formula & symmetry & system & theory & remark & result \\
\hline
Ga2Al2As3Sb & Cm & - & revM06 & - & theoretical largest gap near EF 2.341 eV; theoretical gap between the highest occupied and lowest unoccupied levels 2.341 eV \\
Y2Pd2Cu3 & C2/m & (110) surface, 7.7 Å film & rev-vdW-DF2 & doubtful: it includes the strain energy of another functional's geometry & E_surf 1.6 J m⁻² \\
As1 In1 & - & phosphorus at the arsenic position (PAs), substitution level 1/16 & PET-OMat-S+D3(BJ) (machine-learned potential) & - & substitutional energy 0.0 eV \\
Al4 Pd1 Pt3 Sr2 & P-4m2 & - & DFT (r2SCAN) & - & electronic density of states near the Fermi level (within about 0.4 eV) 0.461 states/eV per atom \\